Computed values

detachment of C₂H₄ from surface-bound Ru(C₂H₄), with both C₂H₄ and Ru staying adsorbed, on Ru(0001) / harmonic transition-state theory on r2SCAN+rVV10//rev-vdW-DF2 (remark: the same calculation in rev-vdW-DF2 missed its lab check on barriers) / log10 of the forward rate constant in s⁻¹ at 200 °C 6.8 / log10 of the forward rate constant in s⁻¹ at 300 °C 7.9 / log10 of the forward rate constant in s⁻¹ at 400 °C 8.7 / log10 of the reverse rate constant in s⁻¹ at 300 °C, per site at unit coverages 7.9
the reaction MoH(cyclo[CCHCHCHCH])(CO)3* → MoH(CO)3* + cyclo[CCHCHCHCH]* on Mo(110) / harmonic transition-state theory on RPBE//rev-vdW-DF2 (remark: the barrier may be far too high, as the path may not begin at the reactant's lowest pose) / log10 of the forward rate constant in s⁻¹ at 200 °C 6.7 / log10 of the forward rate constant in s⁻¹ at 300 °C 7.8 / log10 of the forward rate constant in s⁻¹ at 400 °C 8.6 / log10 of the reverse rate constant in s⁻¹ at 300 °C, per site at unit coverages 5.0